the (100) CdAlBS4 surface in I-4 was studied in r2SCAN+rVV10, where its ionisation energy equals 6.70 eV.

Ti8Ge16O47Se in P1 was studied in HSE, where its calculated energy gap including spin-orbit interaction equals 3.45 eV and its signed distance to the hull of all other phases (positive above) equals 43 meV atom⁻¹.

Within r2SCAN+rVV10, the (031) surface of Ni3B in Pnma (no spin) is found to have a vacuum work function of 5.20 eV.

silver magnesium tin chloride (Ag2MgSn2Cl8) in P-1 was studied in HSE, where its N_v*K* for holes (HSE06) equals 2.7, its HSE06 hole effective mass along the lightest direction equals 0.68 m_0, its maximum effective mass of holes over all directions with the HSE06 hybrid functional equals 6.18 m_0, its minimum vertical separation between the two highest valence bands near the VBM (HSE06) equals 0.02 eV, its assured hole complexity factor calculated with the HSE06 hybrid functional equals 2.7 and its assured valence-band density of states effective mass at the HSE06 level equals 2.83 m_0.